Computed values

- pristine Ir(111), C atom (in C14H17Ru; bonded to 3 C, and to Ir of the surface) of reacted Ru(EtCp)2 (split into C14H17Ru (on Ir) and H (on Ir)), coverage 0.98 per nm²: r²SCAN ΔSCF on r²SCAN+rVV10 geometries (remark: not checked against measurements; other products may be lower) core-level C 1s binding-energy shift (relative to C bonded to 3 C and Ru in gaseous Ru(EtCp)2, after adding the adsorbate-free surface's work function) -0.06 eV, initial-state part of the C 1s shift (relative to C bonded to 3 C and Ru in gaseous Ru(EtCp)2, after adding the adsorbate-free surface's work function) 2.36 eV, final-state (screening) part of the C 1s shift (relative to C bonded to 3 C and Ru in gaseous Ru(EtCp)2, after adding the adsorbate-free surface's work function) -2.42 eV
- C (Fd-3m, cubic), complex formed by a substitutional arsenic atom and a substitutional nitrogen atom, charge 0, atom: C with 3 C at 1.47 to 1.58 Å and 1 As at 2.26 Å, 2.2 Å from the defect: r²SCAN ΔSCF (remark: such values missed their lab check) C 1s BE shift vs. pristine crystal -2.50 eV, initial-state contribution to the C 1s core-level shift relative to the perfect crystal -1.86 eV, final-state term of the C 1s CLS (referenced to the defect-free bulk) -0.64 eV
- hydroxylated monoclinic HfO2(-111) surface (2.3 terminal OH/nm², 2.3 bridging OH/nm²), C atom (bonded to 3 H and C; one of 2 alike) of intact adsorbed acetylacetone (enol), coverage 0.76 per nm²: r²SCAN ΔSCF on r²SCAN+rVV10 geometries (remark: not checked against measurements; at best metastable, as a reacted form is lower; a bond of the surface opens) C 1s XPS chemical shift vs. C bonded to 3 H and one C (1.49 Å bond to its heavy neighbor) in gaseous acetylacetone -1.56 eV, initial-state part of the C 1s shift (relative to C bonded to 3 H and C in gaseous Hacac, 1.49 Å from its heavy neighbour) -0.39 eV, final-state (screening) part of the C 1s shift (relative to C bonded to 3 H and C in gaseous Hacac, 1.49 Å from its heavy neighbour) -1.17 eV
- a-Al2O3 (7.2 OH/nm²), C atom (bonded to 3 H and C; one of 3 alike) of intact adsorbed AlEt3, coverage 0.90 per nm²: r²SCAN ΔSCF on r²SCAN+rVV10 geometries (remark: not checked against measurements; one small patch, and a learned potential made the glass; the surface is metastable, as it has a lower form) carbon 1s core-electron binding energy shift (ΔCEBE) relative to the C site bonded to 3 H and one C in gaseous Al(C2H5)3 -1.34 eV, initial-state part of the C 1s shift (relative to C bonded to 3 H and C in gaseous AlEt3) -0.35 eV, final-state (screening) part of the C 1s shift (relative to C bonded to 3 H and C in gaseous AlEt3) -0.99 eV